Formula & System & Functional & Remark & Lowest temperature of the ALD window (scanned from 50 to 400 °C) [°C] & Highest temperature of the ALD window (scanned from 50 to 400 °C) [°C] \\
\hline
thermal ALD of RhAl on Al/Rh-terminated RhAl(110) from [RhCl(PF3)2]2, then Al(N(CH3)2)3, then H2 & doses: 10 Pa for 2 s then 100 Pa for 10 s then 100 Pa for 10 s, with 5 s purges & a mean-field microkinetic model on r²SCAN+rVV10//rev-vdW-DF2 (worse than guessing on published processes) & this model missed its lab check; growth from the precursor alone may be false & 300 & 325 \\